Calculated properties

## V_O in amorphous Ga-Zn-O (Ga:Zn = 1:2 at. ratio), 156-atom sample no. 6
HISS results
remark: a learned potential made the glass; not checked against measurements
long-range migration enthalpy Em from the ground-state site, q = +2: 1.18 eV